First-principles data

H₂_ads + Cl_ads -> HCl_ads + H_ads on Ni₂Al₃(10-11) (Al-terminated)
functional: optB88-vdW//rev-vdW-DF2
remark: the same calculation in rev-vdW-DF2 missed its lab check; the top lies below the separated reactants or products
transition-state energy relative to the separately adsorbed reactants: 1.43 eV

amorphous oxide of Ga and Zn in the atomic ratio 1:2, Zn atom (bonded to 4 O at 1.84 to 2.24 Å), defect-free, quenched sample 7
functional: r²SCAN with semicore states
remark: such values missed their lab check; a learned potential made the glass
⁶⁷Zn C_Q: 42.6 MHz